DFT results

AgCoPO4 (Pnma, orthorhombic) was studied in r2SCAN+U+rVV10, where its largest atomic magnetic moment equals 2.61 Bohr magnetons, its μ_0M_s equals 0.00 T and its energy advantage of parallel spin alignment over the best alternative arrangement equals -8 meV per magnetic atom.
A (111)-oriented surface of FeCo5Ga2 (P4/mmm, tetragonal) was studied in r²SCAN, where its surface energy per unit area equals 2.34 J/m2.
LuWO4 (P2/c, monoclinic) was studied in r2SCAN+U+rVV10, where its calculated density equals 10.04 g/cm^3 and its decomposition energy (negative if stable) equals 8 meV atom⁻¹.
barium arsenate (R-3m, rhombohedral) was studied in r2SCAN+rVV10, where its E_f equals -2.59 eV/atom. In the lab, it shows a formation enthalpy of -3421.7 kJ/mol, or -2.728 eV/atom (298.15 K).